Calculated properties

formula, symmetry, theory, result
ThPt, Cmcm, DFT (r2SCAN), phonon-limited resistivity at 300 K along the most conductive direction (r2SCAN) 13.83 μΩ-cm; ratio of the largest to the smallest principal resistivity calculated with r2SCAN 1.22; Ziman resistivity ρ_e-ph at T = 77 K (r²SCAN) 3.27 μΩ-cm; r2SCAN phonon-limited TCR at 300 K 0.34 % per K; electron mean free time in the Drude model at 300 K 12.5 fs; plasma energy ħω_p (r2SCAN) 5.13 eV
La3SiBr3, Pm-3m, DFT (r2SCAN), phonon-limited resistivity at 300 K along the most conductive direction (r2SCAN) 42.03 μΩ-cm; ratio of the largest to the smallest principal resistivity calculated with r2SCAN 1; ρ_ph(77 K) from Ziman's resistivity formula 7.33 μΩ-cm; r2SCAN phonon-limited TCR at 300 K 0.36 % per K; r2SCAN Drude scattering time τ at 300 K 10.7 fs; plasma energy ħω_p (r2SCAN) 3.29 eV